Simulation summary

Calculations on LiCuO2 (space group P21/c) with HSEsol yield a calculated band gap of 2.75 eV.

With DFT-PBE, we obtain for Cs$_2$SrI$_6$ (space group P4/mnc) a calculated band gap of 0.52 eV.

With hybrid DFT (HSE06), we obtain for tarbuttite (zinc hydroxyphosphate) a calculated band gap of 5.43 eV.

With r²SCAN+rVV10, we obtain for Y$_3$SbTe$_2$Cl$_2$ (space group Cmmm) a calculated band gap of 0.60 eV.

With r²SCANh, we obtain for Ba$_2$HfS$_4$ (space group I4/mmm) a calculated band gap of 1.72 eV.

With DFT-PBE, we obtain for Na$_3$GdCl$_6$ (space group R-3) a calculated band gap of 2.86 eV.

With r²SCAN+rVV10, we obtain for KCuHg$_2$I$_6$ (space group C2) a calculated band gap of 1.22 eV.

Calculations on LiLuO$_2$ (space group P3m1) with r²SCANh yield a calculated band gap of 5.66 eV.